First-principles data

With HSE06-D3//r²SCAN+rVV10, we obtain for Zr(NMe2)4 adsorbed on bare rutile TiO2(110) (coverage 0.87 per nm², intact) (remark: not checked against measurements; partly dissociated, with a bond stretched by over 18%; the gap nearly closes, so it's sensitive to the cell and method; depends on the slab's thickness; at best metastable, as a reacted form is lower in r2SCAN+rVV10) a ΔE_ads (negative means binding) of -3.00 eV. Calculations on the reaction La(NMe2)* + 2 F* → La vacancy + LaF2(NMe2)(g) at a top La atom (originally bonded to 9 F) on (0001) LaF3 (1.33 nm² cell) with RPBE//r²SCAN+rVV10 (remark: not checked against measurements) yield an E_des of the etch product of 2.33 eV. Calculations on vacancy-assisted Ag migration in RuAl [Pm-3m] (on Al's site, paired with a vacancy of Al) with optB86b-vdW on r²SCAN geometries (remark: not checked against measurements; a structure wasn't relaxed in its final electronic state; a lower, disordered structure isn't counted; an upper bound; activation energies built on it missed their lab check) yield a 3D migration barrier of 3.37 eV and an energy of the highest solute–vacancy exchange transition state above the lowest-energy solute–vacancy pair of 0.80 eV. Calculations on a 4-atom Ir cluster on bare monoclinic HfO2(-111) (unreacted with the surface) with r²SCAN+rVV10 (remark: this method missed its lab check) yield an energy of the heaped or upright form less the flat-lying form of -0.16 eV. With r²SCAN+rVV10, we obtain for bis(ethylcyclopentadienyl)ruthenium adsorbed on a full inhibitor layer of butylphosphonic acid (bound by BuPO3H2 + OH* → PC4H10O3* + H2O; 5.4 per nm²), less one molecule per cell, on amorphous Al2O3 surface bearing 7.2 OH groups per nm² (1.11 nm² cell) (remark: not checked against measurements; one patch of a glass that a learned potential made; the reference layer relaxed to a lower form; the slab has a lower form) a non-dissociative adsorption energy (negative if bound) of -0.85 eV. Calculations on Sb_4 cluster on monolayer WSe2 (unreacted with the surface) with r²SCAN+rVV10 (remark: this method missed its lab check) yield an energy of the heaped or upright form less the flat-lying form of -1.63 eV. With optB88-vdW//r²SCAN+rVV10, we obtain for the reaction N-H* + Hf(MeCp)2Me2 → N-Hf(MeCp)Me2* + MeCpH (Hf(MeCp)2Me2 = dimethylbis(methylcyclopentadienyl)hafnium) on amorphous Si3N4 with 4.3 NH2 and 4.3 NH per 100 Å² of surface (2.33 nm² cell) (remark: r2SCAN+rVV10 missed its lab check on barriers; its edge-sharing tetrahedra may be unusually reactive; one patch of a glass that a learned potential made; the slab has a lower form) an activation barrier from the adsorbed state of 1.77 eV and an energy of the transition state with respect to the separated reactants of 0.77 eV. With HSE06 ΔSCF on r²SCAN+rVV10 geometries, we obtain for an F atom (in C4F5; bonded to C; F-C 1.32 Å; one of 4 alike) of reacted hexafluorobutadiene (split into C4F5 (on Si) and F (on Si)) on Si(100)-(2×1), with one OH and one H on each dimer, and every OH on the same side of the row (coverage 0.85 per nm²) (remark: its lab check passed, but had no case like this; other products may be lower) a F 1s binding energy (referenced to the vacuum level of the adsorbate-free surface, calibrated to one measured line) of 692.98 eV. With scalar-relativistic CCSD(T), we obtain for a neutral Ne atom interacting with a neutral Os atom in vacuum (lowest electronic state found, classical scattering by the repulsive part of the potential, by centre-of-mass energy) (remark: not checked against measurements) a transport cross section at 100 eV of 3.34 Å² and a transport cross section at 300 eV of 2.00 Å². Calculations on rutile-phase TiO2 doped substitutionally with 1 Al in place of Ti and interstitially with 1 H per 8 formula units (lowest arrangement found, (110) film at 0% biaxial strain, space group P1) with r²SCAN+rVV10 (remark: not checked against measurements) yield a mean Al–X distance (X = bonded atom) of 1.916 Å, a min. Al bond length of 1.888 Å, an effective number of neighbours coordinating aluminum of 6, a largest deviation of Al from its ideal lattice site of 0.02 Å, a mean Ti–X distance (X = bonded atom) of 1.945 Å and a min. Ti bond length of 1.828 Å. Calculations on the band of the Si-O stretch of OH bonded to Hf and Si (mixed with the motion of the slab's own bonds; one mode per cell) at the reacting site before the step O-HfCl3* + H2O → O-HfCl2(OH)* + HCl (earlier: HfCl4 binds at O-H and loses Cl as HCl) on alpha-cristobalite SiO2 (101) surface carrying 4.9 × 10¹⁴ single silanols/cm² (1.6 nm² cell) with GGA-PBEsol (remark: not checked against measurements; less sure, as it couples to atoms that were held) yield an infrared intensity I_⊥ (per cell, field perpendicular to the surface plane) of 31 km/mol. With harmonic transition-state theory on optB88-vdW//rev-vdW-DF2, we obtain for the reaction SiH2Cl2* → SiH2Cl* + Cl* on Rh(211) (remark: the same calculation in rev-vdW-DF2 missed its lab check on barriers; it probably has a faster way to split; the saddle is mainly another motion than the bond's breaking; further bonds break past the saddle) a log10 k_f(200 °C) in s⁻¹ of 11.9, a log10 k_f(300 °C) in s⁻¹ of 12.1, a log10 k_f(400 °C) in s⁻¹ of 12.1 and a reactive sticking coefficient at 300 °C (log10) of 0.0. Calculations on gaseous AlCl3(AsH3)⁻ (doublet, anion of: (arsine)trichloroaluminium) with ωB97X-D3(BJ) yield a zero-point vibrational energy of 0.677 eV, a lowest harmonic wavenumber ν̃_min of 63 cm-1 and a largest harmonic wavenumber of 2269 cm-1. Calculations on the N_i-O_i defect pair in CuAl2 [I4/mcm] (θ phase structure, 96-site supercell, 4.93 Å apart, sharing no host neighbours, N beside 4 Al, O beside 4 Al) with r2SCAN meta-GGA yield a change in relaxation volume upon pair formation of 0.6 Å^3, a greatest distance moved by a host atom of 0.22 Å, a Bader charge on N of -2.42 e, a closest N-Al contact of 1.86 Å, a Bader charge on O of -1.83 e and a closest O-Al contact of 1.92 Å. Calculations on an arsenic–aluminum divacancy (V_As–V_Al) in AlAs (in its lowest form at each charge) with DD-r²SCAN (remark: not checked against measurements) yield a minimum principal component of the elastic dipole tensor for q = 0 (positive = expansive) of -3.2 eV, an intermediate eigenvalue of the elastic dipole tensor in charge state 0 (positive for lattice expansion) of 1.9 eV and a largest eigenvalue of the defect force-dipole tensor at charge 0 (positive when the defect expands the lattice) of 1.9 eV. Calculations on perovskite-type LaAlO3 ((110) film at +2% biaxial strain, space group C2/c, pseudocubic axes a ≤ b) with GGA-PBEsol (remark: not checked against measurements) yield a unit-cell dimension a of 3.795 Å, a b of 3.795 Å, a c lattice parameter of 3.855 Å, a cell volume per formula unit of 55.50 Å^3, an average bond angle at the anions bridging octahedra of 166.3 ° and a maximum angular distortion of the unit cell from 90° of 1.8 °. With transition-state theory on r²SCAN+rVV10, we obtain for pentakis(dimethylamido)tantalum adsorbed on a full inhibitor layer of aniline (bound by aniline → C6H6N* + ½ H2; 2.0 per nm²) on W (110), bare (1.48 nm² cell, gas at 10 Pa) (remark: not checked against measurements; with estimated vibrations) a log10 θ_mol,eq (fractional, non-reactive) at 250 °C of -5.7. Calculations on a vanadium-for-Ge substitution in zincblende GeSi with DD-RSH-CAM (remark: this method missed its lab check) yield a maximum stable charge state of 0.00 e and a lowest stable net charge of -1 e. With HISS, we obtain for fluorine incorporated in place of oxygen in the amorphous Ga2O3 network (at an O site originally bonded to Ga at 1.86 Å, Ga at 1.94 Å, Ga at 2.05 Å, Ga at 2.08 Å) (remark: a learned potential made the glass; not checked against measurements; one site in one model; a lower form of another sort isn't counted) a V_O filling energy per ½F2 (charge 0 vacant, +1 occupied, ε_F at the CBM, negative if energy is released) of -3.27 eV and a V_O filling energy per ½F2 (charge +2 vacant, +1 occupied, ε_F at the CBM, negative if energy is released) of -4.89 eV. With ωB97M-V//ωB97X-D3(BJ), we obtain for gas-phase fragmentation of the AsHBr2⁻ anion to H⁻ and neutral AsBr2 (remark: not checked against measurements) a fragmentation energy at 0 K of 3.88 eV. Calculations on a Zn atom (bonded to 3 O; 3.45 Å from the defect) at interstitial H (charge -1; as H on metal; nearest metals In at 1.9 Å, In at 2.1 Å, Ga at 3.1 Å, Zn at 3.3 Å and Zn at 3.5 Å) in amorphous InGaZnO4 of low density (5.24 g/cm³) with LAK on r²SCAN geometries (remark: such values missed their lab check; a learned potential made the glass; usually not the lowest form at this charge) yield a ⁶⁷Zn quadrupole coupling constant (C_Q) of 54.2 MHz. Calculations on the unimolecular decomposition of SiH2(SH)(g) to SiH(SH)(g) and H(g) with PBE0-D3(BJ)//ωB97X-D3(BJ) (remark: not checked against measurements) yield a BDE(0 K) of 2.34 eV. With PBE0-D3(BJ)/SMD//B3LYP-D4, we obtain for the wet-etch step in which aqueous OH⁻ breaks the Si-O bond of the SiO2 cluster model SiF3-OSiH3 (3 further explicit waters, etchant at 1 mol/L, associative path) (remark: this method missed its lab check) a largest free energy barrier at 25 °C measured from the reactants or any preceding minimum of 64.2 kJ mol⁻¹ and a common logarithm of the transition-state theory (TST) rate per bond per second in 1 molar etchant at 25 °C of 1.5. With r²SCAN+rVV10, we obtain for a Sb-for-Se substitution (Sb_Se) in monoclinic As2Se3 (on the 4e site with 2 As neighbours at a mean 2.45 Å) an antimony Bader net charge at a total defect charge of +3 of 0.87 e, an antimony Bader net charge at a total defect charge of +1 of 0.56 e, an antimony Bader net charge at a total defect charge of 0 of 0.37 e and an antimony Bader net charge at a total defect charge of -1 of 0.20 e.